Simulation summary

Calculations on intact adsorbed SiF4 on Si3N4 (amorphous, 4.3 NH2 + 4.3 NH per nm²) (surface concentration Γ = 0.86 nm⁻²) with r²SCAN on r²SCAN+rVV10 geometries (remark: one small patch, and a learned potential made the glass; the surface is metastable, as it has a lower form; at best metastable, as a reacted form is lower) yield a ΔE_vac (adsorbate-covered minus adsorbate-free surface) of 0.97 eV. Calculations on S at the (11-21)[1-100] symmetric tilt grain boundary in hcp Ru (one solute atom per 0.84 nm²) with PBEsol (remark: the same calculation in r2SCAN missed its lab check) yield a lowest segregation energy, referenced to a substitutional site in bulk Ru (negative values favour segregation) of -1.41 eV. With r²SCAN-D4//ωB97X-D3(BJ), we obtain for the gas-phase reaction CoCp(CO) + SiH3OH → CoH(OSiH3)Cp(CO) (second reactant: a molecular model of a lone silanol, in its smallest model; surface modeled: silica) (remark: not checked against measurements) an activation enthalpy at 298 K relative to the separated reactants on the singlet surface of 36.6 kJ/mol. Calculations on the gas-phase dissociative ionization e⁻ + WCl5(SH) → WCl4(SH) + Cl⁺ + 2 e⁻ with PBE0-D3(BJ)//ωB97X-D3(BJ) (remark: not checked against measurements) yield a thermodynamic threshold energy at 0 K of 14.82 eV. Calculations on perovskite-phase CaTiO3 with 1 nitrogen and 1 fluorine co-substituted for oxygen in every 8 formula units (lowest-energy configuration found, zero stress, space group P1, pseudocubic axes a ≤ b ≤ c, single-domain response at 0 K and constant strain) with PBEsol (remark: the same calculation in r2SCAN+rVV10 missed its lab check; functionals disagree on how polar it is; the cell is polar, so this may be a frozen ferroelectric's response; r2SCAN+rVV10 overestimates undoped CaTiO3's permittivity) yield an isotropic average of the static dielectric tensor of 134, a total (electronic + ionic) dielectric constant along a of 122, a static dielectric constant along b of 176 and a c-axis static dielectric constant of 104. With r²SCAN+rVV10, we obtain for Gd-doped wurtzite Al0.75Sc0.25N with Gd on 4.17% of cation sites (fully relaxed, single Al34Sc12Gd2N48 SQS) a longitudinal acoustic velocity along c (open circuit) of 8.85 km/s. Calculations on Si–N bond rupture upon H2SO4 attack on the silicon nitride model compound SiF3-N(SiH3)2 in aqueous media (associative mechanism, 3 additional explicit waters, preformed etchant complex at 1 mol/L) with LC-ωPBE-D3(BJ)/SMD//B3LYP-D4 (remark: this method missed its lab check; in ωB97M-V/SMD it lies below a neighboring minimum, so is no barrier from that side) yield a ΔG‡ for H transfer via TS3 measured from the separated reactants at 25 °C of 32.9 kJ/mol. Calculations on Al on Si's site next to N on Si's site in diamond cubic Si (Fd-3m) (in its lowest form at each charge) with r2SCAN yield a defect relaxation volume for q = 0 of -22.0 Å^3, a biaxial strain coefficient of the formation energy, (001) plane, tensile strain positive, charge state q = 0 of 169 meV/%, a minimum ∂E_form/∂ε over orientations, uniaxial tension along [110] with lateral relaxation, charge state 0 of 76 meV/% and a strain derivative of the defect formation energy for uniaxial stress along [110] (tensile strain positive), charge state 0, maximum over defect orientations of 82 meV/%. With transition-state theory on optB88-vdW//r²SCAN+rVV10, we obtain for a full inhibitor layer of trimethylamine (bound by NMe3 → NMe3*) on a-HfO2 with a surface OH coverage of 6.7 per nm² (in-plane cell area 1.19 nm², areal density of 1.7 molecules/nm²) (remark: r2SCAN+rVV10 missed its lab check on layers' densities and losses; one more molecule would fit; one patch of a glass that a learned potential made; this layer may not form) a lg(k_des/s⁻¹), molecular desorption, T = 150 °C of 9.8, a lg(k_des/s⁻¹), molecular desorption, T = 250 °C of 11.2, a lg(k_des/s⁻¹), molecular desorption, T = 350 °C of 12.2 and a lg(k_des/s⁻¹), molecular desorption, T = 450 °C of 12.8. With B2GP-PLYP-D3(BJ)//ωB97X-D3(BJ), we obtain for gaseous TiCpF⁻ (quartet, anion of: (cyclopentadienyl)fluorotitanium) (remark: the doublet is spin-contaminated, so the true gap may differ much; a ground state's spin is unsure) an E_elec(S = 1/2) − E_elec(S = 3/2) of 0.27 eV. Calculations on dissociation of cyclo[CCHCHCHCH]* into cyclo[CCCHCHCH]* and H* on the Al-terminated (001) slab of θ-CuAl2 with rev-vdW-DF2 (remark: the surface itself rearranges) yield a C-H bond length in the transition state (breaking bond) of 1.60 Å, a magnitude of the TS imaginary frequency with the slab atoms held fixed of 1046 cm⁻¹, a net adsorbate charge at the transition state from Bader analysis of -2.30 e and an E_ZPE(TS) − E_ZPE(IS) of -0.20 eV. Calculations on the fourth transition state in the aqueous oxidation of the Si-H bond of Si(OH)F2-H by peracetic acid (3 further explicit waters, etchant at 1 mol/L, multistep oxidation; at this point: H-O forms, Si-H breaks and O-O breaks) with ωB97M-V/SMD//B3LYP-D4 (remark: probably too high, as this functional overestimates saddles with a long O-O bond) yield a Wiberg bond index of the Si–H bond to the leaving group of 0.52, a central Si atomic charge (IAO) of 1.78 e and an intrinsic atomic orbital (IAO) charge of the departing hydrogen of -0.16 e. With ωB97M-V//ωB97X-D3(BJ), we obtain for the gas-phase dissociative ionization e⁻ + CoCl2 → CoCl⁺ + Cl + 2 e⁻ (remark: not checked against measurements) a thermodynamic threshold energy at 0 K of 12.91 eV. Calculations on the reaction Mo(CH2CHCH2)Cp(CO)2* + H* → Mo(CH2CHCH2)(CO)2* + CpH* on Mo(110) precovered with 4.6 H per nm² (slab cell with a surface area of 1.75 nm²) with harmonic transition-state theory on r²SCAN+rVV10//rev-vdW-DF2 (remark: the same calculation in rev-vdW-DF2 missed its lab check on clean surfaces' barriers; a bond is so stretched that an adsorbate may be little more than its pieces; an adsorbed state may be short-lived; the barrier may be far too high, as the path may not begin at the reactant's lowest pose; the barrier may be too low, as DFT didn't follow the whole path; DFT didn't follow the whole path; may be too fast, as any rise to the separated fragments isn't counted) yield a log10 k_fwd (s⁻¹ per site, unit coverages) at 200 °C of -20.9, a log10 k_fwd (s⁻¹ per site, unit coverages) at 300 °C of -14.9 and a log10 k_fwd (s⁻¹ per site, unit coverages) at 400 °C of -10.7. With rev-vdW-DF2//r²SCAN+rVV10, we obtain for the reaction O-[C3H9Si]* + Ru(EtCp)2 → O-Ru(EtCp)* + [C3H9Si]EtCp (Ru(EtCp)2 = bis(ethylcyclopentadienyl)ruthenium) at a full inhibitor layer of (diethylamino)trimethylsilane (bound by SiMe3(NEt2) + H* → SiC3H9* + C4H11N; 2.8 per nm²) on a-SiO2 with a surface OH coverage of 4.1 per nm² (in-plane cell area 1.45 nm²) (remark: not checked against measurements; a structure isn't fully relaxed; from a constrained structure, not a true saddle; one patch of a glass that a learned potential made; the slab has a lower form) a transition-state level, with the zero of energy at the separated reactants of 2.26 eV and an activation energy from the adsorbed state of 2.79 eV. With rev-vdW-DF2, we obtain for dissociation of adsorbed SiF2I2 into adsorbed SiFI2 and an adsorbed F atom on Si-terminated PtSi(011) (axes b < a < c) (remark: not checked against measurements) a surface reaction energy ΔE, each adsorbate in its own cell of -1.32 eV. With DD-PBE0 on r²SCAN geometries, we obtain for an Sb-atom interstitial in amorphous SiCN:H film material with hydrogen concentration of 39 at.% (charge state -1, E_F at midgap, averaged over the lowest-energy site of each cell) (remark: not checked against measurements; the glass is a bond-switching model) an E_sol (ref. free Sb atom) of -0.62 eV. Calculations on the reaction [C2H3O2]* + MoO2Cl2 → Cl* + [C2H3O2]MoO2Cl* at a full inhibitor layer of acetic acid (bound by AcOH + OH* → C2H3O2* + H2O; 3.9 per nm²) on a-Ta2O5 with a surface OH coverage of 4.7 per nm² (supercell area 1.27 nm², p_gas = 10 Pa) with transition-state theory on rev-vdW-DF2//r²SCAN+rVV10 (remark: not checked against measurements; a lower path may exist; from a constrained structure, not a true saddle; one patch of a glass that a learned potential made; the reference layer relaxed to a lower form; the slab has a lower form; the top may be a constrained point on the way into the layer; with estimated vibrations) yield an activation energy of the reaction from the adsorbed state, from the local Arrhenius slope at 400 °C of 0.66 eV, a log10 of the rate constant from the adsorbed state in s⁻¹ at 400 °C of 8.6 and a log10 of the forward turnover frequency in s⁻¹ at 400 °C, neglecting the reverse reaction of 1.7. Calculations on an O atom (bonded to 1 In and 2 Ga; 2.96 Å from the defect) at an O vacancy (charge 0; the missing O was bonded to 1 In, 1 Ga and 1 Zn; nearest metals Ga at 1.6 Å, Zn at 1.6 Å, In at 2.0 Å, In at 3.5 Å and Ga at 3.6 Å) in In-Ga-Zn oxide (amorphous, 2:1:2 metal atomic ratio) with LAK on r²SCAN geometries (remark: such values missed their lab check; a learned potential made the glass) yield a ¹⁷O NMR quadrupolar coupling parameter C_Q of -3.35 MHz. With rev-vdW-DF2, we obtain for the reaction CH2CHCHCCCH2* → CH2CCCHCHCH* + H* on Al/Ir-terminated IrAl(110) (remark: this method missed its lab check) an activation barrier relative to the adsorbed reactant of 0.75 eV and a transition-state energy referenced to the vapor-phase reactant of -2.70 eV. Calculations on Zr-site Nb adjacent to the H interstitial in monoclinic ZrO2 (P2_1/c) (C1-symmetric defect with net charge 0) with PBEsol at r²SCAN's lattice yield a d(H–Nb) at the defect of 1.746 Å. Calculations on a missing tantalum atom on the C40 TaSi2(11-20) surface terminated by a mixed silicon–tantalum layer (non-reconstructed surface, lowest-γ termination) with r2SCAN (remark: this method missed its lab check on pure metals' adatoms; a lower path may exist; a lower form of the defect may exist; may not be converged with the cell's size; this ideal face wouldn't be stable in equilibrium) yield a barrier height for migration crosswise to [001] of 2.43 eV. Calculations on zinc blende Al0.67Sc0.33N with B on 8.33% of the cation sites (stress-free, one quasi-random Al28Sc16B4N48 cell) with r²SCAN+rVV10 yield a volume per cation of 22.64 Å^3. Calculations on the reaction Cl(g) → Cl(surface) on initially bare TiN(100), after adsorbing 11.2 Cl per nm² (0.71 nm² cell) with r²SCAN+rVV10 (remark: not checked against measurements; a rebuilt layer, which a real surface needn't reach) yield a mean energy of reaction for building up this coverage from zero of -3.37 eV.